Simulation summary

LC-ωPBE predicts that aluminum nitride (space group Fm-3m, cubic) (-0.5% biaxial strain in the (001) plane) has a computed band-gap energy of 11.59 eV. Measurements on unstrained AlN (hexagonal, P63mc) find a band gap of 6.0 eV.
GGA-PBEsol predicts that CdSiBr6 (space group R-3) has a computed band-gap energy of 1.19 eV.